Calculated properties

| formula | symmetry | case | theory | shortest distance from Sb to the nearest Sb [Å] | shortest distance from Sb to the nearest Ti [Å] | shortest distance from Sb to the nearest Si [Å] | shortest distance from Ti to the nearest Ti [Å] | shortest distance from Ti to the nearest Si [Å] | shortest distance from Si to the nearest Si [Å] |
|---|---|---|---|---|---|---|---|---|---|
| TiSi2 | Fddd | randomly placed Sb atoms on Si sites, 2.9 per 100 lattice sites, or 4% of the Si sites | GGA-PBEsol | 2.78 | 2.58 | 2.57 | 3.05 | 2.49 | 2.42 |